{"formula": "Al(CH3)3 adsorbed on Al-terminated θ-CuAl2(001) precovered with 2.2 Me-amd per nm²", "case": "1.83 nm² cell, Me-amd: N,N'-dimethylacetamidinate", "xc": "rev-vdW-DF2", "remark": "this method missed its lab check on clean surfaces; the layer has a lower arrangement that the search missed", "E_ads (negative if bound) [eV]": -1.13}
{"formula": "t-HfO₂:Y (P42/nmc) with 6.25% Y on the cation sublattice and 1.56% charge-compensating V_O on the O sublattice", "case": "in-plane lattice fixed to the polar phase's (111) plane at +3% biaxial strain, most stable orientation of this phase, one Hf₃₀Y₂O₆₃ special quasirandom structure", "xc": "LDA", "remark": "the same calculation in r2SCAN+rVV10 missed its lab check; the tetragonal cell is distorted, and is tetragonal only on average", "relative energy (polar Pca2_1 film = 0) [meV per formula unit]": -13.3}
{"formula": "α-cristobalite SiO2(101) with 4.9 single silanols per nm²", "case": "band of the bend of OH bonded to Si (mixed with the Si-O stretch of OH bonded to Si; the 4th highest in wavenumber of 4 such; one mode per cell) at the reacting site after the step O-Ru(C5H5)* + HCOOH → O-Ru(O2CH)* + CpH (earlier: RuCp2 binds at O-H and loses Cp as CpH), 1.6 nm² cell", "xc": "rev-vdW-DF2", "remark": "not checked against measurements; the product may have lower forms", "out-of-plane IR intensity per cell [km/mol]": 36}
{"formula": "hydroxyl-terminated monoclinic HfO₂(1̄11) with 2.3 terminal and 2.3 bridged OH per nm²", "case": "band of the symmetric Mo-F stretch of F bonded to Mo (one mode per cell) at the reacting site before the step O-MoF5* + H2O → O-MoF4(OH)* + HF (earlier: MoF6 binds at O-H and loses F as HF), cell area 1.3 nm²", "xc": "PBEsol", "remark": "not checked against measurements; other bonds also changed, which the equation doesn't show", "out-of-plane IR intensity per cell [km/mol]": 49}
{"formula": "Si₀.₅Ge₀.₅(001)-(2×1) at the Si in-plane lattice parameter (ε = −2.0%), otherwise clean", "case": "reaction GaCH3* → Ga* + CH3* (decomposition of an adsorbed fragment; the group's CH3 moves to a surface Ge atom that is two bonds from its site) bridging the two atoms of one dimer (Si and Si), 2.36 nm² surface cell", "xc": "r2SCAN+rVV10", "remark": "one random arrangement of the alloy; the initial surface has a lower form; the surface rearranged as it relaxed", "ΔE_ZPE of the reaction [eV]": 0.02}
{"formula": "α-AlF₃(011̄2) with one extra AlF₃ formula unit", "case": "ligand transfer F* + B(CH3)3 → CH3* + BF(CH3)2, which hands CH3 to the added Al atom (originally bonded to 5 F), 1.92 nm² surface cell", "xc": "transition-state theory on HSE06-D3(BJ)//r2SCAN+rVV10", "remark": "r2SCAN+rVV10 missed its lab check on barriers; a higher saddle may lie on the way; the saddle covers only a later part of the step", "lg(r/s⁻¹) per free surface site at 150 °C, starting from the gas at a pressure of 1 Torr": -7.7, "lg(r/s⁻¹) per free surface site at 250 °C, starting from the gas at a pressure of 1 Torr": -6.0, "lg(r/s⁻¹) per free surface site at 350 °C, starting from the gas at a pressure of 1 Torr": -4.9, "log10 of the first-order rate constant in s⁻¹ for reaction of the adsorbed reactant at 150 °C": -1.8, "log10 of the first-order rate constant in s⁻¹ for reaction of the adsorbed reactant at 250 °C": 1.1, "log10 of the first-order rate constant in s⁻¹ for reaction of the adsorbed reactant at 350 °C": 3.0}
{"formula": "niobium cluster (n = 3) on a monolayer MoTe₂ support", "case": "lowest-energy structure found, unreacted with the surface", "xc": "r2SCAN+rVV10", "remark": "this method missed its lab check", "energy per metal atom referenced to the bulk phase of the metal [eV]": 3.16, "cluster binding energy per atom with respect to atoms in vacuum (> 0 if bound) [eV]": 3.60}
{"formula": "amorphous Si₃N₄ terminated with 4.3 F and 4.3 NH per nm²", "case": "N atom (bonded to 2 C and Hf, and to Si of the surface) of intact adsorbed Hf(NMe2)4, areal coverage of 0.86 per square nanometer", "xc": "PBEsol ΔSCF on r2SCAN+rVV10 geometries", "remark": "its lab check passed, but had no case like this; one small patch, and a learned potential made the glass; the surface is metastable, as it has a lower form", "binding energy E_b of the nitrogen 1s level with respect to the vacuum level of the surface without adsorbates (calibrated to one measured line) [eV]": 403.93, "N 1s binding energy shift relative to the substrate peak [eV]": 1.00}
{"formula": "bare germanium (001) wafer surface, 2×1 reconstructed", "case": "neutral Bi atom on Ge's site, 1.28 nm² surface cell", "xc": "r2SCAN+rVV10", "mean Bi–host bond length in the ninth atomic layer [Å]": 2.69}
{"formula": "bare Rh(111) surface", "case": "Co atom (bonded to H, 4 C and Co, and to Rh of the surface) of intact adsorbed dicobalt hexacarbonyl tert-butylacetylene, areal coverage of 1.01 per square nanometer", "xc": "PBEsol ΔSCF on r2SCAN+rVV10 geometries", "remark": "its lab check passed, but had no case like this; partly dissociated, with a bond stretched by over 18%; its calibration, in a metal, may not carry over; at best metastable, as a reacted form is lower; less sure for a transition metal in a compound", "Co 2p3/2 binding energy (referenced to the Fermi level, calibrated to one measured line) [eV]": 778.89}
{"formula": "reaction Ni(CH2CHCH2)(Cp)* → Ni(CH2CHCH2)* + (Cp)* on Ni/Si-terminated NiSi(111) precovered with 2.6 N(CH3)2 per nm²", "case": "surface cell area 1.16 nm²", "xc": "rev-vdW-DF2", "remark": "the barrier may be too high, as the path starts above the reactants' lowest state; the layer rearranges into a higher form than its reference, and a lower one may exist", "nickel-carbon distance in the activated complex (bond being broken) [Å]": 2.81, "absolute value of the transition-state imaginary frequency, frozen slab [1/cm]": 41, "net Bader charge of the adsorbate at the transition state [e]": -1.04, "zero-point energy correction to the forward activation energy [eV]": -0.03}
{"formula": "RhCl₃ on the Al/Rh-terminated (110) surface of RhAl at an initial CH₃CH(CH₂)CH₃ coverage of 3.0 nm⁻²", "case": "surface cell area 1.01 nm²", "xc": "rev-vdW-DF2", "remark": "the layer rearranges into a higher form than its reference, and a lower one may exist; an adsorbed state may be short-lived; it may split as it lands", "net adsorbate charge (Bader partitioning of the electron density) [e]": -1.56, "change in work function due to adsorption [eV]": 0.84, "upper end of the adsorbate's harmonic vibrational spectrum [1/cm]": 303}